First-principles data

Task: estimate the GGA-PBE result for orthorhombic Sr2Ni3Al9 (space group Cmcm).
Answer: formation energy -0.40 eV/atom

Task: estimate the GGA-PBEsol result for tetragonal Rb2CsScF6 (space group I4/m).
Answer: formation energy -3.29 eV/atom

Q: What does GGA-PBE give for rhombohedral BiIn3O6 (space group R3)?
A: The formation energy is -1.45 eV/atom.

Task: estimate the PBE+D4 result for hexagonal Au2Ag (space group P6_3/mmc).
Answer: formation energy 0.03 eV/atom

Q: What does LAK give for LiMoS2 (space group R-3m) (remark: doubtful: it includes the strain energy of another functional's geometry)?
A: The formation energy is -0.88 eV/atom.

Q: What does PET-MAD-S 1.6 (machine-learned potential) give for HfSiCSn (space group P3m1)?
A: The formation energy is 0.62 eV/atom.

Task: estimate the r2SCAN+rVV10 result for hexagonal ScPbSbBr2 (space group P-6m2).
Answer: formation energy -0.58 eV/atom

Task: estimate the PET-MAD-S 1.6 (machine-learned potential) result for K2LiAs (space group P63/mmc).
Answer: formation energy -0.56 eV/atom

Task: estimate the PET-OMAD-S (machine-learned potential) result for monoclinic In4Al2As5Sb (space group Cm).
Answer: formation energy -0.23 eV/atom

Q: What does SevenNet-l3i5 (machine-learned potential) give for orthorhombic KScZr2O6 (space group Amm2)?
A: The formation energy is -2.98 eV/atom.

Q: What does SevenNet-0 (machine-learned potential) give for Sr2CaPb3O9 (space group Cmmm)?
A: The formation energy is -1.61 eV/atom.

Task: estimate the MACE-MPA-0 (machine-learned potential) result for tetragonal In2YAlN4 (space group I-4).
Answer: formation energy -0.66 eV/atom

Task: estimate the PBE+U result for trigonal K3TmV2O8 (space group P-3m1).
Answer: formation energy -2.75 eV/atom

Task: estimate the SevenNet-l3i5 (machine-learned potential) result for rhombohedral Pd3GaBiS2 (space group R-3m).
Answer: formation energy -0.34 eV/atom

Task: estimate the PET-MAD-S 1.6+D3(BJ) (machine-learned potential) result for orthorhombic Cs2Ca2Cl3Br3 (space group Pmm2).
Answer: formation energy -2.56 eV/atom

Task: estimate the SevenNet-l3i5 (machine-learned potential) result for WMoMnB2 (space group Cmmm).
Answer: formation energy -0.45 eV/atom